Calculated properties

Formula	Symmetry	Theory	net spin moment [μB per atom]
monoclinic moly disulfide	#12	PBE	0.00
hexagonal Sc₆Be₁₆Ge₇	#174	r2SCAN	0.00
CsCl-type potassium iodide	-	r2SCAN+rVV10	0.00
orthorhombic KWF₇	#42	r2SCAN	0.00
ZnFe4F14	C2	r2SCAN+U	0.00
monoclinic Cr₄Ni₃PdAs₄	#6	r2SCAN	1.03
tetragonal AcRh₂Zn₂	#139	PBE	0.00
CsLiSnSe2	Pnma	r2SCAN+rVV10	0.00